First-principles data

Crystal  System  Functional  Remark  Stable charge across the gap of Si [e]
Si_3≡Si• + F near the Al2O3/Si(001) interface  at a depth of 0.9 Å in Si, measured from interface 1 between its upper (001) face and Al2O3  HSE  one site in one model; shallow levels aren't counted; a lower structure may be missing; the passivant also bonds to other atoms  0.00
SiO2/Si(001) interface (model 3)  Si dangling bond (backed by three Si, a centre of the Pb family) with added Cl near the interface, d_int = 0.9 Å (in Si, from interface #1)  r²SCAN  one site in one model; shallow levels aren't counted; a lower structure may be missing  0.00
Si4O5N2 on Si(001)  Si dangling bond (backed by three Si, a centre of the Pb family) with P in place of the Si near the interface, 0.9 Å into the Si from interface 1  HSE  one site in one model; shallow levels aren't counted  0.00
Si dangling bond (backed by two Si and one O) with added H near the interface of HfO2/SiO2 on Si(001) (model 2)  at a depth of 0.6 Å in Si, measured from interface 1 between its upper (001) face and SiO2  r²SCAN  one site in one model; shallow levels aren't counted; a lower structure may be missing  0.00
interstitial H near the Si(001)/HfO2 interface  0.6 Å into the Si from interface 1, the upper (001) face of Si against HfO2, bonded to 1 O at charge +1, bonded to 1 Hf + 1 Si at charge -1  TASK  one site in one model; shallow levels aren't counted; its depth differs with its charge  1
an N dangling bond (backed by two Si) with added H near the interface of Si2N2O on Si(001)  3.2 Å into the amorphous Si2N2O from interface 2  HISS  one site in one model; shallow levels aren't counted; a lower structure may be missing  0.00